We ran GGA-PBEsol on a neutral missing Cl atom in PdRb2Br4Cl2 (space group I4/mmm) (36-atom host supercell, chemical potentials taken from the elemental phases) and found that its ΔE_f is 1.2 eV.
We ran BLYP on the neutral F interstitial in ZnCsAs (space group P63/mmc) (24-atom host supercell, chemical potentials taken from the elemental phases) and found that its ΔE_f is -3.9 eV.
We ran optB88-vdW on a neutral missing Zn atom in ordered Cd0.75Zn0.25S0.5Te0.5 (space group Pm) (32-atom host supercell, chemical potentials taken from the elemental phases) (remark: doubtful: it includes the strain energy of another functional's geometry) and found that its ΔE_f is 2.1 eV.
We ran HSE on a neutral missing Al atom in D019 titanium trialuminide (48-atom supercell, Al-rich conditions) (remark: doubtful: it includes the strain energy of another functional's geometry) and found that its ΔE_f is 1.2 eV.
When a neutral missing N atom (site 3 of 3) in Cr3WNb4N4 (space group Amm2) (24-atom host supercell, chemical potentials taken from the elemental phases) is calculated with BEEF-vdW (remark: doubtful: it includes the strain energy of another functional's geometry), the ΔE_f is 2.4 eV.
We ran r2SCAN+SOC on a neutral Sn-on-Pd antisite defect in SnPd2Y (space group P63/mmc) (32-atom host supercell, chemical potentials taken from the elemental phases) (remark: doubtful: it includes the strain energy of another functional's geometry) and found that its ΔE_f is 1.3 eV.
We ran LDA on a neutral Te-on-Se antisite (site 2 of 2) in Hg2SeTe (space group R3m) (32-atom cell, from the pure elements) (remark: doubtful: it includes the strain energy of another functional's geometry) and found that its ΔE_f is -0.1 eV.
We ran GGA-PBEsol on a neutral Si vacancy in AgAlSiTe4 (space group I-4) (35-atom cell, from the pure elements) and found that its ΔE_f is 2.3 eV.
When a neutral Co interstitial in CaCoOS (space group Cmc21) (32-atom cell, from the pure elements) is calculated with r2SCAN+rVV10 (remark: doubtful: it includes the strain energy of another functional's geometry), the ΔE_f is 2.2 eV.
We ran r2SCAN+SOC on a neutral Au vacancy in La2PtAuZn4 (space group Amm2) (32-atom cell, from the pure elements) (remark: doubtful: it includes the strain energy of another functional's geometry) and found that its ΔE_f is 1.8 eV.
We ran HSE on a neutral missing Se atom (site 3 of 4) in ordered Cd0.8Hg0.2S0.2Se0.8 (space group Imm2) (30-atom host supercell, chemical potentials taken from the elemental phases) (remark: doubtful: it includes the strain energy of another functional's geometry) and found that its ΔE_f is 3.0 eV.
When a neutral Ba-on-Pb antisite (site 1 of 2) in BaPb2Ti3O9 (space group Pm) (30-atom cell, from the pure elements) is calculated with r2SCAN-L (remark: doubtful: it includes the strain energy of another functional's geometry), the ΔE_f is -4.1 eV.
When a neutral missing N atom in Ga5N2As3 (space group C2) (30-atom host supercell, chemical potentials taken from the elemental phases) is calculated with LDA (remark: doubtful: it includes the strain energy of another functional's geometry), the ΔE_f is 2.8 eV.
We ran MACE-MPA-0 (machine-learned potential) on a neutral Zn interstitial in ZnCuAgY3Mg3 (space group P-6) (27-atom host supercell, chemical potentials taken from the elemental phases) (remark: doubtful: a label or description may not fit the structure that was computed) and found that its ΔE_f is 0.7 eV.
When a neutral O interstitial in AgMgSe2O6 (space group C2/m) (30-atom host supercell, chemical potentials taken from the elemental phases) is calculated with GGA-PBEsol, the ΔE_f is -0.4 eV.
We ran SevenNet-0 (machine-learned potential) on a neutral Pt vacancy (site 1 of 7) in Pt11In5 (space group P2/m) (32-atom cell, Pt-rich) and found that its ΔE_f is 0.9 eV.
We ran GGA-PBEsol on a neutral Al interstitial in AlIn2Zr (space group I4/mmm) (36-atom host supercell, chemical potentials taken from the elemental phases) (remark: doubtful) and found that its ΔE_f is 1.9 eV.
When a neutral missing H atom in CrNaK2H6 (space group Fm-3m) (30-atom host supercell, chemical potentials taken from the elemental phases) is calculated with PET-OMat-S+D3(BJ) (machine-learned potential), the ΔE_f is 1.1 eV.
When the neutral H interstitial in Cu2AgAsS4 (space group I-42m) (40-atom host supercell, chemical potentials taken from the elemental phases) is calculated with HSE (remark: doubtful: it includes the strain energy of another functional's geometry), the ΔE_f is 1.4 eV.
We ran r2SCAN+D3(BJ)-ATM on a neutral missing Sc atom (site 3 of 3) in AlSc6N7 (space group C2/m) (42-atom host supercell, chemical potentials taken from the elemental phases) and found that its ΔE_f is 10.2 eV.
When a neutral As interstitial in RuMgAs (space group Pnma) (24-atom host supercell, chemical potentials taken from the elemental phases) is calculated with MACE-MPA-0 (machine-learned potential), the ΔE_f is 2.3 eV.
When a neutral Fe-on-Ir antisite defect (site 3 of 7) in Ir13Fe3 (space group Amm2) (32-atom supercell, Ir-rich conditions) is calculated with HSE (remark: doubtful: it includes the strain energy of another functional's geometry), the ΔE_f is 0.0 eV.
When a neutral Ir-on-Co antisite defect (next to 4 Fe and 8 Ir) in Co3Ir4Fe (space group I4/mmm) (32-atom host supercell, chemical potentials taken from the elemental phases) is calculated with HSE (remark: doubtful: it includes the strain energy of another functional's geometry), the ΔE_f is 0.1 eV.
When a neutral Zn vacancy in CdZn4Te5 (space group I-4) (30-atom cell, from the pure elements) is calculated with r²SCAN, the ΔE_f is 2.7 eV.